Simulation summary

- trigonal Zn6N in P-31m: hybrid DFT (HSE06) calculated Eg 0.00 eV